First-principles data

clean Si(001)-2×1, reaction BH3(g) → BH2* + H* (dissociative adsorption) at the two atoms of one dimer (bare Ge and bare Ge), 2.36 nm² cell / r²SCAN+rVV10 / B-Ge distance at the transition state (a bond that the reaction forms) 2.02 Å / H-Ge distance at the transition state (a bond that the reaction forms) 1.58 Å / B-H distance at the transition state (a bond that the reaction breaks) 1.88 Å / lower bound on the transition state's imaginary frequency 377 cm-1